r2SCAN, against HSE06's band edges gives a P interstitial in antifluorite Mg₂C a donor level below the CBM of 0.24 eV and a deepest defect level measured from the nearest band edge of 0.30 eV.
r2SCAN, against HSE06's band edges predicts that a substitutional C impurity at the N site in ZnIn₂GeN₄ (space group I4̄2m) has a donor level below the CBM of 0.94 eV, an acceptor transition level relative to the valence band maximum of 1.14 eV and a deepest defect level measured from the nearest band edge of 0.59 eV.
r2SCAN meta-GGA gives the (011) surface of CaAu2 (space group Imma) a WF of 3.77 eV.
DFT-LDA gives the (221) surface of LaPd3Pt2 (space group Cmmm) a WF of 4.53 eV.
r2SCAN+rVV10 predicts that monoclinic Rb₂MoO₄ has a modulus of rigidity (G) of 10 GPa and a Young's modulus (Y) of 28 GPa.
r2SCAN meta-GGA gives Mn4FeAl5 (space group P4/mmm) a lowest E_f (antisite pair) of -0.22 eV.
r2SCAN+rVV10 gives GeNbTe6 (space group C2/m) an E_exf per unit area of 22.4 meV/Å^2 and an exfoliation energy per unit area without the van der Waals term of 5.66 meV/Å^2.
r2SCAN meta-GGA gives the (111) surface of ZrSn2 (space group Fddd) (slab: large) a meta-GGA (r2SCAN) adsorption energy for *O of -1.35 eV.